4H-SiC, antisite carbon on the silicon sublattice neighboring aluminum substituting for silicon, 4H polytype, charge 0, spin 1/2, on the quasi-cubic site of Si and the quasi-cubic site of Si, about C1 symmetry, nucleus: C with 4 Si at 1.88 to 1.90 Å, 2.99 Å from the atom with the most spin / r2SCAN on HSE06 geometries (remark: in a test radical the isotropic part was over 25% off the all-electron value) / isotropic ¹³C hyperfine coupling constant 13.7 MHz / dipolar ¹³C hyperfine coupling constant T (A∥ = a_iso + 2T) 8.45 MHz
cubic diamond (C), substitutional magnesium neighboring substitutional germanium, charge +1, spin 1/2, about Cs symmetry, nucleus: C with 3 C at 1.47 to 1.60 Å and 1 Mg at 1.86 Å, with the most spin / HSE06 / isotropic ¹³C hyperfine coupling constant 67.9 MHz / dipolar ¹³C hyperfine coupling constant T (A∥ = a_iso + 2T) 42.8 MHz / N↑ − N↓ in the atom's Voronoi cell 0.353 electrons / site-projected net spin of s character (PAW sphere) 0.017 electrons / p-orbital spin population in the atom's PAW sphere 0.231 electrons